Calculated properties

r²SCAN predicts that P incorporated on the vanadium sublattice (P_V) in yttrium orthovanadate (I41/amd) (1 of 6 replaced) has an a of 7.097 Å, a lattice parameter c of 6.252 Å, a mean distance between the dopant and its 4 nearest neighbours of 1.549 Å and a relative change in mean atomic volume of -1.621 %. GGA-PBEsol gives AlSn11Ge16Te28 (Cm) an a of 14.72 Å, a length of lattice vector b of 8.527 Å and a lattice parameter c of 25.41 Å. r²SCAN predicts that Al3N2As (P3m1) has an a of 3.373 Å and a lattice parameter c of 16.83 Å. r²SCAN gives Mn incorporated on the Co sublattice (Mn_Co) in LaIrCoSi2 (I-4m2) (1 of 5 replaced) an a of 4.064 Å, a lattice parameter c of 10.28 Å, a mean distance between the dopant and its 4 nearest neighbours of 2.336 Å and a relative change in mean atomic volume of 0.258 %. r²SCAN gives LaPdGa (P-62m) an a of 7.300 Å and a lattice parameter c of 4.232 Å. r²SCAN gives a substitutional Y atom (Y_Np) (site 2 of 2) in neptunium (P4/nmm) (1 of 32 replaced) an a of 4.597 Å, a lattice parameter c of 3.491 Å, a mean distance between the dopant and its 4 nearest neighbours of 2.859 Å and a relative change in mean atomic volume of 1.627 %. r²SCAN gives Y6Mn2Al2PS13 (P1) (remark: not the ground state) an a of 6.156 Å, a length of lattice vector b of 9.647 Å and a lattice parameter c of 9.671 Å. GGA-PBEsol predicts that Mo substituting for Fe in L12 Ni3Fe (Pm-3m) (25% Mo) has an a of 3.515 Å, a mean distance between the dopant and its 12 nearest neighbours of 2.497 Å and a relative change in mean atomic volume of 2.386 %. r²SCAN predicts that Ge incorporated on the Al sublattice (Ge_Al) in Cr5Al (Cmmm) (1 of 4 replaced) (remark: doubtful) has an a of 4.198 Å, a length of lattice vector b of 12.59 Å, a lattice parameter c of 2.990 Å, a mean distance between the dopant and its 14 nearest neighbours of 2.756 Å and a relative change in mean atomic volume of -1.035 %. r²SCAN gives Si incorporated on the C sublattice (Si_C) in Ta2CN (P-6m2) (1 of 8 replaced) an a of 3.019 Å, a lattice parameter c of 11.62 Å, a mean distance between the dopant and its 6 nearest neighbours of 2.396 Å and a relative change in mean atomic volume of 3.178 %. r2SCAN+D3(BJ) predicts that As incorporated on the Se sublattice (As_Se) (site 3 of 4) in tantalum diselenide (P-6m2) (1 of 24 replaced) has an a of 3.450 Å, a lattice parameter c of 25.46 Å, a mean distance between the dopant and its 3 nearest neighbours of 2.554 Å and a relative change in mean atomic volume of -0.532 %. r²SCAN gives C substituting for N (next to 1 Hf and 5 Zr) in Hf2Zr3NbN6 (P4mm) (16.7% C) an a of 3.216 Å, a lattice parameter c of 13.74 Å, a mean distance between the dopant and its 6 nearest neighbours of 2.271 Å and a relative change in mean atomic volume of 1.457 %.